formula	symmetry	system	theory	result
M'-lutetium orthotantalate	P2/c, #13	-	PBEsol	shortest distance between tantalum and a neighbouring atom 1.876 angstrom
Li2TiWO6	R3, #146	uniaxial strain ε = -1.2% along [0001]	MACE-MPA-0 (machine-learned potential)	energy difference ΔE with respect to the unstrained lattice 0.814 meV/atom; axial stress under uniaxial loading (tensile positive) -2.057 GPa